Calculated properties

We ran DFT (r2SCAN) on AuRuF6 (P-1) and found that its computed VBM–CBM gap is 0.42 eV.